Computed values

compound & case & functional & remark & relaxation energy (charge -1, from the geometry of charge -2) [eV] & Huang Rhys factor (charge -1, from the geometry of charge -2) & effective phonon energy (charge -1, along the -1/-2 configuration coordinate) [meV] & relaxation energy (charge -2, from the geometry of charge -1) [eV] & Huang Rhys factor (charge -2, from the geometry of charge -1) & effective phonon energy (charge -2, along the -1/-2 configuration coordinate) [meV] \\
\hline
β-trisilicon tetranitride & defect pair of an interstitial H atom and an interstitial H atom, N↑ − N↓ equivalent to 1 μB at q = -1 and 0 μB at q = -2, higher-lying local minimum at q = -2 & DD-r2SCAN & one charge is never the lowest (negative U); a lower electronic state was found; the pair isn't bound at some charges; such values missed their lab check & 2.12 & 41 & 49 & 1.58 & 27 & 54 \\